DFT results

At the DFT (PBE) level, Nb3HfN4 in No. 44 ((100) biaxial strain, ε = +2%) shows a DOS near E_F (about ±0.2 eV) of 0.359 states/eV per atom, a strain energy of 16.57 meV atom⁻¹ and a half-trace of the in-plane stress tensor (compression negative) of 11.67 GPa.
According to DFT (PBEsol), Ga2CoFe3V2 in No. 160 has a DOS near E_F (about ±0.2 eV) of 0.692 states/eV per atom, an electron spin polarization in an energy window around E_F of 67.28 % and a largest atomic spin magnetic moment of 0.414 Bohr magnetons.